Calculated properties

When the (B_Si–Se_Si) defect complex in Si (charge 0, spin 1/2, about Cs symmetry, nucleus: Si with 4 Si at 2.36 to 2.37 Å, 8.09 Å from the atom with the most spin) is calculated with r2SCAN on HSE06 geometries (remark: probably depends on the cell's size), the atomic spin population (Voronoi partitioning) is 0.006 electrons.
We ran DFT-HSE06 on the (F_O–Sc_Hf) defect complex in monoclinic HfO2 (charge +1, spin 1/2, on the O site with 3 Hf at a mean 2.08 Å, about C1 symmetry, nucleus: Hf with 7 O at 2.04 to 2.23 Å, 2.17 Å from the atom with the most spin) and found that its atomic spin population (Voronoi partitioning) is -0.013 electrons, its integrated s spin density inside the atomic PAW sphere is -0.001 electrons, its PAW-sphere p spin population of the atom is -0.001 electrons and its d-orbital spin population in the atom's PAW sphere is -0.013 electrons.
When the (Y_Zr–H_i) defect complex in ZrHfO4 [Pc] (polar orthorhombic phase, Hf and Zr in alternate (001) planes, charge -1, spin 1/2, about C1 symmetry, nucleus: Zr with 7 O at 2.11 to 2.28 Å and 1 H at 2.50 Å, with the most spin) is calculated with DFT-HSE06 (remark: this charge is never the stable one), the atomic spin population (Voronoi partitioning) is 0.371 electrons, the integrated s spin density inside the atomic PAW sphere is 0.032 electrons, the PAW-sphere p spin population of the atom is 0.003 electrons, the d-orbital spin population in the atom's PAW sphere is 0.292 electrons and the f-orbital spin population in the atom's PAW sphere is 0.001 electrons.
We ran r2SCAN on HSE06 geometries on the (Si_C–Ti_Si) defect complex in 4H-SiC [P6_3mc] (4H polytype, charge -1, spin 1/2, on the quasi-cubic site of C and the quasi-cubic site of Si, about Cs symmetry, nucleus: C with 4 Si at 1.92 to 1.97 Å and 1 Ti at 2.36 Å, 2.36 Å from the atom with the most spin) (remark: a mean over unlike nuclei or directions) and found that its atomic spin population (Voronoi partitioning) is 0.037 electrons.
We ran DD-PBE0 on HSE06 geometries on the (C_O–N_O) defect complex in monoclinic ZrO2 (charge +2, spin 1/2, on the O site with 3 Zr at a mean 2.09 Å and the O site with 3 Zr at a mean 2.09 Å, about C1 symmetry, nucleus: Zr with 5 O at 2.06 to 2.18 Å, 1 N at 2.28 Å and 1 C at 2.29 Å, 2.29 Å from the atom with the most spin) and found that its atomic spin population (Voronoi partitioning) is 0.177 electrons.
When Cr_Sn in rutile SnO2 [P4_2/mnm] (charge +1, spin 1/2, about D2h symmetry, nucleus: Sn with 6 O at 2.05 to 2.14 Å, 3.72 Å from the atom with the most spin, mean of 4 alike) is calculated with DD-PBE0 on HSE06 geometries (remark: the ground state is unsure), the atomic spin population (Voronoi partitioning) is 0.002 electrons.